Computed values

At the r²SCAN+rVV10 level, Fm$\bar{3}$m HoAs(100) deposited on Amm2 BaTiO$_{3}$(100) shows a d$_{min}$ (film–substrate) of 2.52 Å and an interface dipole of -0.320 eV.